First-principles data

Task: estimate the r2SCAN+rVV10 result for Ir substituting for Pt in NiAs-type PtSn (P63/mmc) (1 in 16) (remark: doubtful: it includes the strain energy of another functional's geometry).
Answer: energy of substitution 0.53 eV

Task: estimate the PBEsol+DMFT result for Fe substituting for Cu in Ni3Cu (P4/mmm) (1 in 8).
Answer: largest screened d-shell local moment in the paramagnetic phase 2.483 μB and largest instantaneous d-electron local moment 2.709 μB